r²SCAN run on Fr2AgSbBr2Cl4 [I4/mmm] finished: orientationally averaged effective hole mass (harmonic average) = 0.358 m_0
PBEsol run on Sn3PbGe4Si4 [P1] finished: polycrystalline longitudinal sound velocity = 4.575 km s⁻¹, polycrystalline transverse sound velocity = 2.644 km s⁻¹, ΘD (elastic) = 296.3 K
MACE-MPA-0 (machine-learned potential) run on PbB2SiO6 [R-3] finished: single-crystal elastic constant C44 = 43.89 GPa, Poisson's ratio (Voigt–Reuss–Hill average) = 0.301, polycrystalline longitudinal sound velocity = 6.462 km s⁻¹, polycrystalline transverse sound velocity = 3.450 km s⁻¹, ΘD (elastic) = 522.1 K
r²SCAN run on NaSbSe2 [R-3m] finished: lowest Γ-point phonon frequency excluding acoustic modes (imaginary reported as negative) = 48.16 cm-1
r²SCAN run on In4BiSb3 [P-43m], +2.4% uniaxial deformation along [001] finished: lowest Γ-point phonon frequency excluding acoustic modes (imaginary reported as negative) = 33.95 cm-1
PBEsol run on Nb4CSb2P [P-3m1] (remark: without LO-TO splitting) finished: maximum zone-center phonon frequency (no LO-TO splitting) = 575 cm-1
PBEsol run on Mg2CdZnO4 [Amm2] (remark: without LO-TO splitting) finished: maximum zone-center phonon frequency (no LO-TO splitting) = 568 cm-1
SCAN run on TaWMoP3 [Cm] finished: N(E) within ~0.2 eV of EF = 0.482 states/eV per atom
r²SCAN run on Cs5AuCl4 [I4/mmm] finished: mean atomic volume = 43.9 A^3/atom
MS2 run on Mg6Ga2N [Fm-3m] finished: formation energy = -0.28 eV/atom
BEEF-vdW run on Nb4InAlC2 [P-6m2] finished: mean atomic volume = 15.3 A^3/atom
mBEEF run on VWRhPt [Pmmm] finished: mean atomic volume = 13.9 A^3/atom